First-principles data

rev-vdW-DF2 predicts that SiH2Cl adsorbed on Ru/Si-terminated CsCl-type RuSi(110) precovered with 3.1 PF3 per nm² (periodic surface cell of 0.97 square nanometres) has a shortest Si-Ru distance (adsorbate Si, surface Ru) of 2.37 Å, a shortest bond between an Si atom of the adsorbate and an Si atom of the surface of 2.90 Å, a shortest H-Ru distance (adsorbate H, surface Ru) of 1.75 Å, a longest Si-H bond length in the adsorbate of 1.70 Å and an adsorbate Si–Cl bond length of 2.09 Å.